PtSnO4 (I4_1md, tetragonal)
functional: DFT-PBEsol
lowest optical phonon at the zone centre (negative if imaginary): -51.06 cm⁻¹